Compound & Symmetry & System & Method & Remark & Long-time d-shell moment in the paramagnet (maximum over sites) [Bohr magnetons] & Largest instantaneous d-shell magnetic moment [Bohr magnetons] \\
\hline
wolframite-type WNiO$_4$ & - & Sb atom occupying a W lattice site, 12.5% Sb doping & PBEsol+DMFT & not the ground state & 1.823 & 1.879 \\
CuBi$_2$O$_4$ & P4/ncc, no. 130 & Se atom occupying an O lattice site, 1 in every 16 substituted & PBEsol+DMFT & not the ground state & 0.794 & 0.939 \\
SnMn$_3$N & Pm$\bar{3}$m, no. 221 & - & PBEsol+DMFT & - & 1.334 & 2.344 \\
L12 Pt$_3$Cr & - & Ta atom occupying a Cr lattice site, 1 in every 8 substituted & PBEsol+DMFT & - & 3.744 & 3.936 \\